PBEsol run on low-cristobalite SiO₂(101) (single-silanol coverage: 4.9 nm⁻²), band of the O-H stretch of weakly hydrogen-bonded OH bonded to Si (the highest in wavenumber of 3 such; one mode per cell) at the reacting site after the step O-H* + HfI4 → O-HfI3* + HI, lateral cell size 1.6 nm² (remark: not checked against measurements; the product may have lower forms) finished: surface-normal component of the infrared intensity per cell = 1.2 km/mol